Calculated properties

CsCl (P63/mmc); GW (G0W0@PBE); theoretical smallest direct gap: 7.192 eV; vs lab value: CsCl (CsCl type, Pm-3m): band gap = 8.3 eV (mostly low-temperature values)
BaSrHfZrO6 (Pmmm, No. 47), +1% uniaxial strain parallel to [001]; B3LYP; theoretical smallest direct gap: 5.372 eV